Computed values

| compound | space group | system | theory | remark | E$_{surf}$ [J m⁻²] |
|---|---|---|---|---|---|
| Mn$_3$Ir(111) | #221 | 8.2 Å thick film | GGA-PBEsol | doubtful | 2.69 |
| VMo(101) | #129 | 10.9 Å thick film | GGA-PBEsol | - | 3.22 |
| cesium tetrabromogallate(100) | #62 | 12.2 Å thick film | PET-MAD-S 1.6 (machine-learned potential) | - | 0.10 |
| ScRuNiZn(110) | #216 | 6.4 Å thick film | r²SCAN | - | 1.75 |
| AgZnGaTe3 | Cm | (010) surface, 8.7 Å film | HSE | - | 0.21 |
| La2YScO6 | P21/c | (010) surface, 8.9 Å film | r²SCAN | - | 1.16 |
| Ba$_6$PtAs$_2$(010) | #12 | 9.2 Å thick film | HSE | doubtful: it includes the strain energy of another functional's geometry | 0.45 |
| Ta$_4$Ru(110) | #87 | 15.3 Å thick film | r²SCAN | - | 3.36 |